{"compound": "Pt3AuZn2", "space_group": "P4/mmm, tetragonal", "system": "(110) face, 6.0 Å thick film", "method": "r2SCAN meta-GGA", "computed energy band gap [eV]": 0.00}
{"compound": "BaMg3Ga2", "space_group": "C2/m, monoclinic", "method": "HSE03", "computed energy band gap [eV]": 0.00}
{"compound": "RbK2I3", "space_group": "P-3m1", "system": "(11-20) surface, 12.6 Å film", "method": "DFT (PBEsol)", "computed energy band gap [eV]": 3.46}
{"compound": "BeCd3Te4", "space_group": "P-43m, cubic", "method": "HSE06 hybrid DFT", "computed energy band gap [eV]": 2.06}
{"compound": "full-Heusler HfNi2Sn", "space_group": "Fm-3m, cubic", "system": "(110) face, 8.8 Å thick film", "method": "HSE06 hybrid DFT", "computed energy band gap [eV]": 0.00, "measured": "bulk HfNi2Sn (Heusler, Fm-3m): band gap = 0 eV (a metal, no gap)"}
{"compound": "W7Ag", "space_group": "Cmmm, orthorhombic", "method": "HSE06 hybrid DFT", "computed energy band gap [eV]": 0.00}
{"compound": "CaCu2As2", "space_group": "P4/nmm", "system": "(100) surface, 8.2 Å film", "method": "HSE06 hybrid DFT", "computed energy band gap [eV]": 0.00}
{"compound": "InAl2NAs2", "system": "(11-20) film, about 8 Å thick (on the ordered crystal's own axes), with P for the outermost As", "method": "TASK", "computed energy band gap [eV]": 1.80}
{"compound": "CaCuIn2", "space_group": "Cmcm", "method": "DFT (PBEsol)", "computed energy band gap [eV]": 0.00}
{"compound": "WFe2Al", "space_group": "P4/mmm, tetragonal", "system": "(110) face, 8.1 Å thick film", "method": "HSE06 hybrid DFT", "computed energy band gap [eV]": 0.00}
{"compound": "MoNiP", "space_group": "Pnma, orthorhombic", "system": "(010) face, 10.9 Å thick film", "method": "HSEsol", "computed energy band gap [eV]": 0.00, "measured": "bulk MoNiP (Fe2P type, P-62m): band gap = 0 eV (a metal, no gap)"}
{"compound": "Ag2Al2Se3S", "space_group": "C2", "method": "r2SCAN meta-GGA", "computed energy band gap [eV]": 1.96}
{"compound": "Co2AgCu", "space_group": "I4/mmm, tetragonal", "system": "(100) face, 5.3 Å thick film", "method": "DFT (PBEsol)", "computed energy band gap [eV]": 0.00}
{"compound": "CrZrTaC3", "space_group": "Imm2, orthorhombic", "system": "(010) face, 6.7 Å thick film", "method": "HSEsol", "computed energy band gap [eV]": 0.00}
{"compound": "Cs2MnBr6", "space_group": "Fm-3m, cubic", "system": "(111) face, 12.2 Å thick film", "method": "HSE06 hybrid DFT", "computed energy band gap [eV]": 1.39}
{"compound": "NbAuAl", "space_group": "P-6m2, hexagonal", "system": "(11-20) face, 8.7 Å thick film", "method": "HSE06 hybrid DFT", "computed energy band gap [eV]": 0.00}
{"compound": "A15 Nb3Pb", "method": "DFT (PBEsol)", "computed energy band gap [eV]": 0.00, "measured": "band gap = 0 eV (A15, a metal, no gap)"}
{"compound": "Ta2WMo8", "space_group": "C2/m", "system": "(001) surface, 20.5 Å film", "method": "HSE06 hybrid DFT", "computed energy band gap [eV]": 0.00}
{"compound": "Au8InSn2", "space_group": "C2/m, monoclinic", "system": "(001) face, 12.9 Å thick film", "method": "r2SCAN meta-GGA", "computed energy band gap [eV]": 0.00}
{"compound": "Ba3SrAu2O", "space_group": "Immm", "method": "r2SCAN meta-GGA", "computed energy band gap [eV]": 0.00}
{"compound": "Ti3In3Al2", "space_group": "P-62m", "system": "(10-10) surface, 19.2 Å film", "method": "HSE12s", "computed energy band gap [eV]": 0.00}
{"compound": "Rb2MgZn2Se4", "space_group": "C2/m, monoclinic", "system": "(010) face, 4.0 Å thick film", "method": "HSE06 hybrid DFT", "computed energy band gap [eV]": 2.96}
{"compound": "magnesium sulfate", "space_group": "I41/amd, tetragonal", "system": "(110) face, 9.3 Å thick film", "method": "HISS", "computed energy band gap [eV]": 8.19}
{"compound": "BaPd2Ag4", "space_group": "I4/mmm, tetragonal", "system": "(100) face, 7.0 Å thick film", "method": "DFT (PBEsol)", "computed energy band gap [eV]": 0.00}
{"compound": "Ca6VS4O4", "space_group": "I4/mmm, tetragonal", "method": "BLYP", "computed energy band gap [eV]": 0.00}
{"compound": "ordered W0.5Mo0.5Ge2", "system": "slab model of the (110) surface, ca. 9 Å thick", "method": "r2SCAN meta-GGA", "computed energy band gap [eV]": 0.00}
{"compound": "PtPd4Bi", "system": "slab model of the (010) surface, ~8 Å thick, indexed on the ordered crystal's axes", "method": "HSE12", "computed energy band gap [eV]": 0.00}
{"compound": "HfZrAuAg", "space_group": "P4mm, tetragonal", "system": "(110) face, 9.8 Å thick film", "method": "HSEsol", "computed energy band gap [eV]": 0.00}
{"compound": "Hf2NbGa", "system": "(110) film, about 7 Å thick, with Zn for the outermost Ga", "method": "DFT (PBEsol)", "computed energy band gap [eV]": 0.00}
{"compound": "CuBiS2", "space_group": "Fdd2, orthorhombic", "system": "(100) face, 3.8 Å thick film", "method": "HSE06 hybrid DFT", "computed energy band gap [eV]": 2.20, "measured": "bulk CuBiS2 (Pnma): band gap = 1.65 eV"}
{"compound": "Cu6AuSn", "space_group": "P-6m2", "method": "mBEEF", "computed energy band gap [eV]": 0.00}
{"compound": "La4Au2Ag3", "space_group": "P-3m1, trigonal", "method": "MS-PBEl", "computed energy band gap [eV]": 0.00}